Calculations on randomly placed interstitial O atoms in Al3Ti in I4/mmm (D022 structure, 3.1 per 100 lattice sites) with r²SCAN on PBEsol geometries yield an approximate Ti share of the projected DOS at the Fermi level of 86 %, an approximate Al share of the projected DOS at the Fermi level of 12 % and an approximate O share of the projected DOS at the Fermi level of 2 %.
Calculations on non-crystalline RhSi (melt-quenched) with r²SCAN on PBEsol geometries (remark: not fully relaxed; a learned potential made the glass) yield an approximate Rh contribution to the projected density of states at the Fermi level of 86 % and an approximate Si contribution to the projected density of states at the Fermi level of 14 %.
Calculations on Ti randomly substituted for Si in TiSi2 in Cmcm (3.0 per 100 lattice sites, or 5% of the Si sites) with r²SCAN on PBEsol geometries yield an approximate Ti share of the projected DOS at the Fermi level of 88 % and an approximate Si share of the projected DOS at the Fermi level of 12 %.
Calculations on a random distribution of silicon vacancies in Ta2Si in I4/mcm (6.2 per 100 lattice sites, or 19% of the Si sites) with r²SCAN on PBEsol geometries yield an approximate Ta share of the projected DOS at the Fermi level of 100 % and an approximate Si share of the projected DOS at the Fermi level of 0.0 %.
With r²SCAN on PBEsol geometries, we obtain for randomly placed N vacancies in TaN in Fm-3m (12.0 per 100 lattice sites, or 24% of the N sites) (remark: the perfect host distorts too) an approximate Ta share of the projected DOS at the Fermi level of 90 % and an approximate N share of the projected DOS at the Fermi level of 10 %.
Calculations on C randomly substituted for N in ZrN in Fm-3m (12.0 per 100 lattice sites, or 24% of the N sites) with r²SCAN on PBEsol geometries yield an approximate Zr share of the projected DOS at the Fermi level of 82 %, an approximate N share of the projected DOS at the Fermi level of 14 % and an approximate C share of the projected DOS at the Fermi level of 4 %.
Calculations on randomly located boron interstitial defects (B_i) in Ru in P63/mmc (3.1 per 100 lattice sites) with r²SCAN on PBEsol geometries yield an approximate Ru share of the projected DOS at the Fermi level of 100 % and an approximate B share of the projected DOS at the Fermi level of 0.0 %.
Calculations on randomly placed Ta vacancies in Al3Ta in I4/mmm (D022 structure, 6.2 per 100 lattice sites, or 25% of the Ta sites) with r²SCAN on PBEsol geometries yield an approximate Ta share of the projected DOS at the Fermi level of 72 % and an approximate Al share of the projected DOS at the Fermi level of 28 %.
With r²SCAN on PBEsol geometries, we obtain for randomly placed Si atoms on Pt sites in PtSi in Pnma (6.0 per 100 lattice sites, or 12% of the Pt sites) (remark: the perfect host distorts too; many defects may have changed form on relaxing) an approximate Si share of the projected DOS at the Fermi level of 29 % and an approximate Pt share of the projected DOS at the Fermi level of 71 %.
Calculations on Al randomly substituted for Mo in Mo in Im-3m (6.0 per 100 lattice sites) with r²SCAN on PBEsol geometries yield an approximate Mo share of the projected DOS at the Fermi level of 100 % and an approximate Al share of the projected DOS at the Fermi level of 0.0 %.
Calculations on C randomly substituted for N in W2N in I41/amd (3.1 per 100 lattice sites, or 9% of the N sites) with r²SCAN on PBEsol geometries yield an approximate W share of the projected DOS at the Fermi level of 93 %, an approximate N share of the projected DOS at the Fermi level of 7 % and an approximate C share of the projected DOS at the Fermi level of 0.0 %.
With r²SCAN on PBEsol geometries, we obtain for randomly located nitrogen interstitial defects (N_i) in NiSi2 in Fm-3m (2.9 per 100 lattice sites) an approximate Ni share of the projected DOS at the Fermi level of 65 %, an approximate Si share of the projected DOS at the Fermi level of 33 % and an approximate N share of the projected DOS at the Fermi level of 1 %.
With r²SCAN on PBEsol geometries, we obtain for Ge randomly substituted for Si in NiSi in Pnma (6.2 per 100 lattice sites, or 12% of the Si sites) an approximate Ni share of the projected DOS at the Fermi level of 80 %, an approximate Si share of the projected DOS at the Fermi level of 17 % and an approximate Ge share of the projected DOS at the Fermi level of 4 %.
With r²SCAN on PBEsol geometries, we obtain for Al randomly substituted for Zr in ZrAl in Cmcm (6.2 per 100 lattice sites, or 12% of the Zr sites) an approximate Zr share of the projected DOS at the Fermi level of 90 % and an approximate Al share of the projected DOS at the Fermi level of 10 %.
With r²SCAN on PBEsol geometries, we obtain for a random distribution of ruthenium vacancies in RuAl in Pm-3m (6.1 per 100 lattice sites, or 12% of the Ru sites) an approximate Ru share of the projected DOS at the Fermi level of 100 % and an approximate Al share of the projected DOS at the Fermi level of 0.0 %.
Calculations on randomly placed Al atoms on Pd sites in Pd2Al3 in P-3m1 (6.0 per 100 lattice sites, or 15% of the Pd sites) with r²SCAN on PBEsol geometries yield an approximate Al share of the projected DOS at the Fermi level of 29 % and an approximate Pd share of the projected DOS at the Fermi level of 71 %.
With r²SCAN on PBEsol geometries, we obtain for Cl randomly substituted for N in Ta2N in P-3m1 (3.0 per 100 lattice sites, or 9% of the N sites) (remark: many defects may have changed form on relaxing) an approximate Ta share of the projected DOS at the Fermi level of 95 %, an approximate N share of the projected DOS at the Fermi level of 4 % and an approximate Cl share of the projected DOS at the Fermi level of 1 %.
Calculations on Al randomly substituted for Zr in Al3Zr in I4/mmm (D023 structure, 5.8 per 100 lattice sites, or 23% of the Zr sites) with r²SCAN on PBEsol geometries yield an approximate Zr share of the projected DOS at the Fermi level of 62 % and an approximate Al share of the projected DOS at the Fermi level of 38 %.
With r²SCAN on PBEsol geometries, we obtain for Ta randomly substituted for Si in TaSi2 in P6222 (12.2 per 100 lattice sites, or 18% of the Si sites) an approximate Ta share of the projected DOS at the Fermi level of 89 % and an approximate Si share of the projected DOS at the Fermi level of 11 %.
With r²SCAN on PBEsol geometries, we obtain for Al randomly substituted for Mo in Mo3Al in Pm-3n (12.0 per 100 lattice sites, or 16% of the Mo sites) an approximate Al share of the projected DOS at the Fermi level of 2 % and an approximate Mo share of the projected DOS at the Fermi level of 98 %.
Calculations on Si randomly substituted for Ir in IrSi in Pnma (12.0 per 100 lattice sites, or 24% of the Ir sites) with r²SCAN on PBEsol geometries (remark: a cell changed shape, which a film might not allow) yield an approximate Si share of the projected DOS at the Fermi level of 27 % and an approximate Ir share of the projected DOS at the Fermi level of 73 %.
Calculations on Si randomly substituted for Ti in TiSi in Pnma (12.0 per 100 lattice sites, or 24% of the Ti sites) with r²SCAN on PBEsol geometries (remark: the lattice partly rebuilt itself on relaxing) yield an approximate Ti share of the projected DOS at the Fermi level of 84 % and an approximate Si share of the projected DOS at the Fermi level of 16 %.
Calculations on a random distribution of lithium vacancies in LiAl in Fd-3m (6.2 per 100 lattice sites, or 12% of the Li sites) with r²SCAN on PBEsol geometries yield an approximate Li share of the projected DOS at the Fermi level of 7 % and an approximate Al share of the projected DOS at the Fermi level of 93 %.
With r²SCAN on PBEsol geometries, we obtain for a random distribution of carbon vacancies in TaC in Fm-3m (2.9 per 100 lattice sites, or 6% of the C sites) an approximate Ta share of the projected DOS at the Fermi level of 86 % and an approximate C share of the projected DOS at the Fermi level of 14 %.
With r²SCAN on PBEsol geometries, we obtain for randomly placed interstitial O atoms in IrAl in Pm-3m (2.8 per 100 lattice sites) an approximate Ir share of the projected DOS at the Fermi level of 98 %, an approximate Al share of the projected DOS at the Fermi level of 2 % and an approximate O share of the projected DOS at the Fermi level of 1 %.
With r²SCAN on PBEsol geometries, we obtain for Mo randomly substituted for Si in Mo5Si3 in I4/mcm (6.2 per 100 lattice sites, or 17% of the Si sites) an approximate Si share of the projected DOS at the Fermi level of 1 % and an approximate Mo share of the projected DOS at the Fermi level of 99 %.